Computed values

Calculations on Na2MgSiO4 (Pc) with derived from AMSET without the carriers' screening of phonons (r²SCAN's bands fitted to HSE06's, with spin-orbit coupling), and from the phonons' Boltzmann equation (r²SCAN) yield a ZT_max (n-type, T = 600 K, κ_ph scaled from 300 K) of 0.027.